Computed values

| compound | symmetry | functional | calculated band gap [eV] |
|---|---|---|---|
| monoclinic ordered Sr0.5Ca0.5Bi2O4 | Cm, #8 | MGGAC | 3.39 |